Computed values

1. In4GaPSb4 (R3m): HISS DOS near E_F (about ±0.2 eV) 0.035 states/eV per atom